formula; case; method; remark; segregation energy to the free surface from an interstitial site in bulk copper, solute left where cleavage leaves it (negative if bound) [eV]
fcc Cu Σ11 (332)[1-10] symmetric tilt grain boundary containing H solute; 1.20 nm² per solute atom; r²SCAN; not checked against measurements; -0.73